Calculated properties

PBEsol predicts that Nb₈Mo₆IrRu [#69] has a density of states within about 0.4 eV of the Fermi energy of 0.605 states/eV per atom and an energy relative to the composition-weighted average of Nb₄Mo₃Ru and Nb₄Mo₃Ir in their Pmmm forms of -1.358 meV/atom. HSE06 predicts that a (0 0 1)-oriented surface of CaLa₂Zn [#71] (slab thickness = 12.3 Å) has a workfunction of 2.5 eV. optPBE-vdW gives a (0001)-oriented surface of CmCl₃ [#176] (slab thickness = 6.2 Å) (remark: doubtful: it includes the strain energy of another functional's geometry) a surface energy per unit area of 0.5 J/m². HSE06 predicts that a (11-20)-oriented surface of ordered AlP₀.₂₅As₀.₇₅ [#156] (slab thickness = 4.0 Å) has a CBM depth below vacuum of 3.5 eV.